First-principles data

crystal	space group	case	method	remark	result
MgB9N	R-3m	hole carriers	r2SCAN+SOC	-	S (900 K, doping 1e+18 cm⁻³) 724 μV/K; S (900 K, doping 1e+19 cm⁻³) 526 μV/K; S (900 K, doping 1e+20 cm⁻³) 329 μV/K; S (900 K, doping 1e+21 cm⁻³) 143 μV/K
Ag2ZnSnTe3S	Cm	negative charge carriers (e⁻)	HSE06+SOC	-	S (900 K, doping 1e+18 cm⁻³) -169 μV/K; S (900 K, doping 1e+19 cm⁻³) -261 μV/K; S (900 K, doping 1e+20 cm⁻³) -155 μV/K
stannite Cu2HgSnTe4	-	hole carriers	r2SCAN+SOC	The undoped crystal's own electrons and holes change the coefficient by 10 μV/K or more up to 10²⁰ per cm³ at 300 K, up to 10²⁰ at 600 K and up to 10²⁰ at 900 K, and the second set's often at heavier doping and lower temperature too. Those values, of which some even have their sign reversed, hang on the overlap, and on giving electrons and holes the same relaxation time. r2SCAN can close a real gap. HSE06 gives these bands a gap of 0.19 eV	S (900 K, doping 1e+18 cm⁻³) -23 μV/K; S (900 K, doping 1e+19 cm⁻³) -19 μV/K; S (900 K, doping 1e+20 cm⁻³) 29 μV/K; S (900 K, doping 1e+21 cm⁻³) 95 μV/K
K3(B12H12)Br	R-3m	negative charge carriers (e⁻)	HSE06+SOC	-	S (900 K, doping 1e+18 cm⁻³) -532 μV/K; S (900 K, doping 1e+19 cm⁻³) -336 μV/K; S (900 K, doping 1e+20 cm⁻³) -154 μV/K
Ag2HgGeSeS3	Cm	negative charge carriers (e⁻)	r2SCAN+SOC	The undoped crystal's own electrons and holes change the coefficient by 10 μV/K or more up to 10¹⁸ per cm³ at 600 K and up to 10¹⁹ at 900 K, and the second set's often at heavier doping and lower temperature too. Those values hang on the gap, and on giving electrons and holes the same relaxation time. r2SCAN usually makes a gap too narrow. HSE06 gives these bands a gap of 1.04 eV	S (900 K, doping 1e+18 cm⁻³) -174 μV/K; S (900 K, doping 1e+19 cm⁻³) -174 μV/K; S (900 K, doping 1e+20 cm⁻³) -81 μV/K
BaYSe2F	P4/mmm	hole carriers	HSE06+SOC	-	S (900 K, doping 1e+18 cm⁻³) 615 μV/K; S (900 K, doping 1e+19 cm⁻³) 419 μV/K; S (900 K, doping 1e+20 cm⁻³) 240 μV/K; S (900 K, doping 1e+21 cm⁻³) 128 μV/K
Pb3O4 (lead(II,IV) oxide)	Pbam	negative charge carriers (e⁻)	r2SCAN+SOC	-	S (900 K, doping 1e+18 cm⁻³) -632 μV/K; S (900 K, doping 1e+19 cm⁻³) -436 μV/K; S (900 K, doping 1e+20 cm⁻³) -244 μV/K; S (900 K, doping 1e+21 cm⁻³) -88 μV/K
BaAs2O6	P-31m	holes	HSE06+SOC	-	S (900 K, doping 1e+18 cm⁻³) 877 μV/K; S (900 K, doping 1e+19 cm⁻³) 679 μV/K; S (900 K, doping 1e+20 cm⁻³) 480 μV/K; S (900 K, doping 1e+21 cm⁻³) 283 μV/K
La2SnO5	Pbam	holes	r2SCAN+SOC	-	S (900 K, doping 1e+18 cm⁻³) 786 μV/K; S (900 K, doping 1e+19 cm⁻³) 588 μV/K; S (900 K, doping 1e+20 cm⁻³) 390 μV/K; S (900 K, doping 1e+21 cm⁻³) 197 μV/K
KNa3WO5	C2/m	hole carriers	r2SCAN+SOC	The holes are so heavy that they may hop rather than move in bands, which the calculation assumes	S (900 K, doping 1e+18 cm⁻³) 853 μV/K; S (900 K, doping 1e+19 cm⁻³) 655 μV/K; S (900 K, doping 1e+20 cm⁻³) 456 μV/K; S (900 K, doping 1e+21 cm⁻³) 258 μV/K
Ti7Sn3O20	Cmmm	hole carriers	r2SCAN+SOC	-	S (900 K, doping 1e+18 cm⁻³) 712 μV/K; S (900 K, doping 1e+19 cm⁻³) 513 μV/K; S (900 K, doping 1e+20 cm⁻³) 317 μV/K; S (900 K, doping 1e+21 cm⁻³) 138 μV/K
BaCu3InS4	Ama2	negative charge carriers (e⁻)	r2SCAN+SOC	-	S (900 K, doping 1e+18 cm⁻³) -472 μV/K; S (900 K, doping 1e+19 cm⁻³) -280 μV/K; S (900 K, doping 1e+20 cm⁻³) -118 μV/K
KNOF2	Pnma	electrons	r2SCAN+SOC	The electrons are so heavy that they may hop rather than move in bands, which the calculation assumes	S (900 K, doping 1e+18 cm⁻³) -841 μV/K; S (900 K, doping 1e+19 cm⁻³) -643 μV/K; S (900 K, doping 1e+20 cm⁻³) -444 μV/K; S (900 K, doping 1e+21 cm⁻³) -246 μV/K
1T-tin diselenide	P-3m1	negative charge carriers (e⁻)	r2SCAN+SOC	The undoped crystal's own electrons and holes change the coefficient by 10 μV/K or more up to 10¹⁹ per cm³ at 900 K, and the second set's often at heavier doping and lower temperature too. Those values hang on the gap, and on giving electrons and holes the same relaxation time. r2SCAN usually makes a gap too narrow. HSE06 gives these bands a gap of 1.21 eV	S (900 K, doping 1e+18 cm⁻³) -390 μV/K; S (900 K, doping 1e+19 cm⁻³) -454 μV/K; S (900 K, doping 1e+20 cm⁻³) -273 μV/K; S (900 K, doping 1e+21 cm⁻³) -101 μV/K
Ba6Mg7H26	Immm	hole carriers	r2SCAN+SOC	-	S (900 K, doping 1e+18 cm⁻³) 701 μV/K; S (900 K, doping 1e+19 cm⁻³) 502 μV/K; S (900 K, doping 1e+20 cm⁻³) 303 μV/K; S (900 K, doping 1e+21 cm⁻³) 97 μV/K
K2PdAs2	Cmcm	negative charge carriers (e⁻)	HSE06+SOC	-	S (900 K, doping 1e+18 cm⁻³) -781 μV/K; S (900 K, doping 1e+19 cm⁻³) -590 μV/K; S (900 K, doping 1e+20 cm⁻³) -391 μV/K; S (900 K, doping 1e+21 cm⁻³) -195 μV/K
BaZrWO6	P-31c	electrons	HSE06+SOC	-	S (900 K, doping 1e+18 cm⁻³) -817 μV/K; S (900 K, doping 1e+19 cm⁻³) -619 μV/K; S (900 K, doping 1e+20 cm⁻³) -420 μV/K; S (900 K, doping 1e+21 cm⁻³) -222 μV/K
La4N2Te2S	C2/m	hole carriers	r2SCAN+SOC	The undoped crystal's own electrons and holes change the coefficient by 10 μV/K or more up to 10¹⁹ per cm³ at 900 K, and the second set's often at heavier doping and lower temperature too. Those values hang on the gap, and on giving electrons and holes the same relaxation time. r2SCAN usually makes a gap too narrow. HSE06 gives these bands a gap of 1.10 eV	S (900 K, doping 1e+18 cm⁻³) 194 μV/K; S (900 K, doping 1e+19 cm⁻³) 431 μV/K; S (900 K, doping 1e+20 cm⁻³) 262 μV/K; S (900 K, doping 1e+21 cm⁻³) 108 μV/K
Li6MoN4	P4_2/nmc	hole carriers	HSE06+SOC	-	S (900 K, doping 1e+18 cm⁻³) 786 μV/K; S (900 K, doping 1e+19 cm⁻³) 588 μV/K; S (900 K, doping 1e+20 cm⁻³) 391 μV/K; S (900 K, doping 1e+21 cm⁻³) 207 μV/K
h-boron nitride	P6_3/mmc	hole carriers	HSE06+SOC	-	S (900 K, doping 1e+18 cm⁻³) 826 μV/K; S (900 K, doping 1e+19 cm⁻³) 628 μV/K; S (900 K, doping 1e+20 cm⁻³) 429 μV/K; S (900 K, doping 1e+21 cm⁻³) 230 μV/K
HP2-silicon disulfide	-	hole carriers	HSE06+SOC	-	S (900 K, doping 1e+18 cm⁻³) 803 μV/K; S (900 K, doping 1e+19 cm⁻³) 604 μV/K; S (900 K, doping 1e+20 cm⁻³) 406 μV/K; S (900 K, doping 1e+21 cm⁻³) 212 μV/K
La3Ga5HfO14	P321	hole carriers	r2SCAN+SOC	-	S (900 K, doping 1e+18 cm⁻³) 831 μV/K; S (900 K, doping 1e+19 cm⁻³) 633 μV/K; S (900 K, doping 1e+20 cm⁻³) 434 μV/K; S (900 K, doping 1e+21 cm⁻³) 235 μV/K
YZnInSe3	Cmcm	hole carriers	r2SCAN+SOC	-	S (900 K, doping 1e+18 cm⁻³) 639 μV/K; S (900 K, doping 1e+19 cm⁻³) 441 μV/K; S (900 K, doping 1e+20 cm⁻³) 246 μV/K; S (900 K, doping 1e+21 cm⁻³) 84 μV/K
AlGeSe	R-3m	negative charge carriers (e⁻)	r2SCAN+SOC	The undoped crystal's own electrons and holes change the coefficient by 10 μV/K or more up to 10¹⁸ per cm³ at 900 K, and the second set's often at heavier doping and lower temperature too. Those values hang on the gap, and on giving electrons and holes the same relaxation time. r2SCAN usually makes a gap too narrow. HSE06 gives these bands a gap of 1.27 eV	S (900 K, doping 1e+18 cm⁻³) -623 μV/K; S (900 K, doping 1e+19 cm⁻³) -494 μV/K; S (900 K, doping 1e+20 cm⁻³) -300 μV/K; S (900 K, doping 1e+21 cm⁻³) -128 μV/K